DFT results

[r2SCAN on r2SCAN+rVV10 geometries] m-HfO2 (-111) slab in vacuum (P21/c, 6 cation layers), with 2 H2O taken up on each face, doped with 1 Si for Hf per 44 Å² cell, dopants in the second cation layer (remark: the same calculation in r2SCAN+rVV10 missed its lab check): ΔE_seg of Si from the film centre (favourable if < 0) = -0.331 eV per Si